{"compound": "Nb2WSi2", "space_group": "P4/mbm, No. 127", "system": "(100)-oriented surface, 9.8 Å thick film", "method": "HISS+SOC", "remark": "doubtful: it includes the strain energy of another functional's geometry", "γ_surf [J/m²]": 2.8}
{"compound": "WNi3Zn2", "space_group": "P4/mmm", "system": "(110) surface, 5.6 Å film", "method": "HSE06", "remark": "doubtful: it includes the strain energy of another functional's geometry", "γ_surf [J/m²]": 2.2}